In2CoF4 (space group I4/mmm) / r2SCAN meta-GGA / lattice parameter a 3.993 angstrom / c lattice constant 14.51 angstrom / density 5.232 g/cc / mean NN distance 2.257 angstrom
Fe7Ni (space group C2/m) / DFT-LDA / lattice parameter a 9.111 angstrom / lattice constant b 7.798 angstrom / c lattice constant 2.375 angstrom / density 8.979 g/cc / mean NN distance 2.372 angstrom / cell angle beta (conventional cell) 99.82 degrees
SbCoS₃ (space group P4mm) / rev-vdW-DF2 / lattice parameter a 4.252 angstrom / c lattice constant 5.315 angstrom / density 4.785 g/cc / mean NN distance 2.288 angstrom
Ni₂CoSi₆ (space group Immm), -2.4% equibiaxial strain in (001) / DFT-LDA / lattice parameter a 3.669 angstrom / lattice constant b 5.194 angstrom / c lattice constant 11.47 angstrom / density 5.238 g/cc / mean NN distance 2.262 angstrom / smallest first-neighbour distance of nickel 2.265 angstrom